Calculated properties

Q: What does r²SCAN+rVV10 give for rhombohedral Nb1 S8 Zr3 (space group R-3m)?
A: The volume is 22.4 Å³ per atom.